DFT results

| formula | space group | method | result |
|---|---|---|---|
| Sc6CSe3 | P21/c, No. 14 | r²SCAN | volume 19.2 Å3/atom |
| ZrNbC2 | P4/mmm | r²SCAN | unscreened free-electron (Drude) plasma energy 6.03 eV; unscreened plasma energy (minimum over polarisation directions) 5.83 eV; lowest plasmon energy 16.94 eV; solar absorptivity of the opaque material 48 %; visible light transmittance of a 10 nm film 43 %; bandwidth of hyperbolic dispersion 0.00 eV |
| Rb3InSe3 | C2/m | r²SCAN+rVV10 | Rb 4p electron count per atom (filled states) 6.0; normalized first moment of the occupied Rb 4p projected density of states about the VBM -10.39 eV; In 5s electron count per atom (filled states) 1.0; normalized first moment of the occupied In 5s projected density of states about the VBM -5.31 eV; In 5p electron count per atom (filled states) 1.7; Se 4p electron count per atom (filled states) 5.0 |
| Ba3Al2Sn4 | C2/m, No. 12 | HSE06 | calculated band gap with SOC 0.00 eV |